Calculated properties

Compound & Symmetry & Method & Remark & Wavenumber of the lowest-lying optical phonon at the Brillouin zone centre (negative if imaginary) [cm-1] \\
\hline
ordered In$_{0.6}$Al$_{0.4}$P$_{0.6}$As$_{0.4}$ & R3m, rhombohedral & GGA-PBE & - & 37.45 \\
In$_{6}$Se$_{5}$S & Cm, monoclinic & SevenNet-l3i5+D3(BJ) (machine-learned potential) & - & 31.19 \\
Ga2Al3NP4 & Cm & SevenNet-0 (machine-learned potential) & - & 86.76 \\
MnReS$_{4}$ & P$\bar{1}$, triclinic & MACE-MPA-0+D3(BJ) (machine-learned potential) & - & 88.79 \\
ordered Mg$_{0.8}$Zn$_{0.2}$O & I4/m, tetragonal & SevenNet-l3i5 (machine-learned potential) & - & 182.9 \\
TaNb$_{2}$CN$_{2}$ & Immm, orthorhombic & LDA & - & 61.84 \\
ordered CuIn$_{0.5}$Al$_{0.5}$O$_{2}$ & P$\bar{3}$m1, trigonal & MACE-MPA-0 (machine-learned potential) & - & 48.46 \\
Ga$_{2}$Al$_{2}$GeO$_{8}$ & C2/m, monoclinic & SevenNet-l3i5 (machine-learned potential) & - & 110.0 \\
TiMoCoAu & P4mm, tetragonal & GGA-PBE & - & 112.7 \\
TlInP2 & R3m & SevenNet-l3i5 (machine-learned potential) & - & 51.70 \\
Na2ZnGeO4 & C2221 & SevenNet-0 (machine-learned potential) & - & 50.07 \\
Hg2ZnTe3 & Imm2 & PBE+D3 & doubtful: the pseudopotential, basis or grid may have caused an error & -74.74 \\
SnGeS2Se2 & Pm & PET-OMat-S+D3(BJ) (machine-learned potential) & - & 72.46 \\
In$_{2}$BiTe$_{3}$ & P$\bar{3}$m1, trigonal & MACE-MPA-0 (machine-learned potential) & - & 32.16 \\
ordered Ta$_{0.5}$Nb$_{0.5}$C & P$\bar{6}$m2, hexagonal & GGA-PBE & - & 109.8 \\
InGaAlAs$_{3}$ & Imm2, orthorhombic & PET-OMat-S (machine-learned potential) & - & 56.67 \\